Computed values

r2SCAN meta-GGA run on Sc2Mn3Fe (space group P63/mmc), Lu substituting for Sc, 1 in 12 (remark: doubtful) finished: density of states within about 0.4 eV of the Fermi level = 0.859 states/eV per atom, spin polarisation near the Fermi level = 1.34 %, net spin moment of the cell = 13.89 μB, largest spin moment on one atom = 2.571 μB
HSE06 hybrid DFT run on Ti6FeIn2 (space group #189) finished: density of states within about 0.4 eV of the Fermi level = 0.724 states/eV per atom
vdW-DF-cx run on Nb2CrMn (space group #123) finished: density of states within about 0.4 eV of the Fermi level = 0.733 states/eV per atom
DFT-LDA run on Y4Sn3 (space group #220), Sn(Y)^×, 28-atom cell finished: density of states within about 0.4 eV of the Fermi level = 0.500 states/eV per atom
MS-B86bl run on Co2HfSi2 (space group #139), Ca(Hf), 1 in 5 finished: density of states within about 0.4 eV of the Fermi level = 0.447 states/eV per atom
TM run on Ba2ZnIn3Ga4 (space group #115), Vac(In)^× (4-fold site), 30-atom cell finished: density of states within about 0.4 eV of the Fermi level = 0.377 states/eV per atom
DFT (PBEsol) run on Mn2FeB2 (space group #127), Vac(Mn)^×, 40-atom cell finished: density of states within about 0.4 eV of the Fermi level = 0.817 states/eV per atom, spin polarisation near the Fermi level = 13.08 %, net spin moment of the cell = 32.24 μB, largest spin moment on one atom = 1.600 μB
N12 run on Pd5In2Ge (space group Pbam), Zn substituting for In, 1 in 8 finished: density of states within about 0.4 eV of the Fermi level = 0.375 states/eV per atom
MS0 run on Zn3Al (space group #139), Ge(Al), 1 in 8 finished: density of states within about 0.4 eV of the Fermi level = 0.307 states/eV per atom
r2SCAN meta-GGA run on cabriite (Pd2CuSn), Vac(Cu)^× (next to 8 Pd and 4 Sn), 32-atom cell finished: density of states within about 0.4 eV of the Fermi level = 0.431 states/eV per atom
DFT (PBEsol) run on Ti6C5 (space group C2/m) finished: density of states within about 0.4 eV of the Fermi level = 0.302 states/eV per atom, shear modulus (Hill average) = 172.5 GPa, Young's modulus (Hill average) = 410.1 GPa, Poisson's ratio (Hill average) = 0.189, longitudinal speed of sound in a polycrystal = 9.640 km/s, transverse speed of sound in a polycrystal = 5.972 km/s
HSE06 hybrid DFT run on YMnPt6 (space group P4/mmm), Ag substituting for Pt (next to 4 Mn and 8 Pt), 1 in 24 finished: density of states within about 0.4 eV of the Fermi level = 0.498 states/eV per atom, spin polarisation near the Fermi level = -7.82 %, net spin moment of the cell = 22.74 μB, largest spin moment on one atom = 4.430 μB